Calculated properties

V_O near the a-HfO<sub>2</sub>/a-InGa<sub>3</sub>Zn<sub>2</sub>O<sub>8</sub> interface, a-HfO<sub>2</sub> side, 4.4 Å from interface 1, site with 3 Hf nearest neighbors by hybrid DFT (HSE06) (remark: one site in one model; one charge is only metastable; the defect moves or rebonds away from this site; a lower structure may be missing; this method missed its lab check; includes rebonding) => vertical charge transition level above the VBM of amorphous InGa<sub>3</sub>Zn<sub>2</sub>O<sub>8</sub> (charge +1 → +2) 3.15 eV, configuration-coordinate difference ΔQ between the +2 and +1 charge states 12.2 amu^½ Å
V_O near the a-Al<sub>2</sub>O<sub>3</sub>/a-InGa<sub>3</sub>Zn<sub>2</sub>O<sub>8</sub> interface, a-Al<sub>2</sub>O<sub>3</sub> side, 5.2 Å from interface 1, site with 4 Al nearest neighbors by hybrid DFT (HSE06) (remark: one site in one model; one charge is only metastable; a lower structure may be missing; this method missed its lab check; includes rebonding) => vertical charge transition level above the VBM of amorphous InGa<sub>3</sub>Zn<sub>2</sub>O<sub>8</sub> (charge +1 → +2) 1.75 eV, E<sub>relax</sub> after vertical transition (+1 → +2) 1.91 eV, configuration-coordinate difference ΔQ between the +2 and +1 charge states 4.1 amu^½ Å